DFT results

Q: What does LDA give for B2 AlCo?
A: The average DOS within approximately ±0.4 eV of the Fermi level is 0.486 states/eV per atom.

Q: What does PET-OMat-S (machine-learned potential) give for zirconium chromium germanide (ZrCrGe) (P6̄2m)?
A: The bulk modulus K is 141 GPa.

Q: What does MACE-MPA-0 (machine-learned potential) give for Sc6AsP2Sb3 (C2/m)?
A: The GH is 43.92 GPa, the Young's modulus (Voigt–Reuss–Hill average) is 110.5 GPa, the largest normal-mode wavenumber at the simulation cell's Brillouin-zone center is 296.0 1/cm, the mixing energy relative to Sc₂AsSb and Sc₂PSb in the R3̄m structure is 3.300 meV atom⁻¹, the polycrystalline Poisson's ratio ν (Hill average) is 0.258 and the longitudinal acoustic velocity (polycrystalline average) is 5.293 km/s.

Task: estimate the MACE-MPA-0 (machine-learned potential) result for the (1 0 0) facet of Mg₂Au₂Ag₃ intermetallic (C2/m) (8.8 Å film).
Answer: surface energy per unit area 0.94 J m-2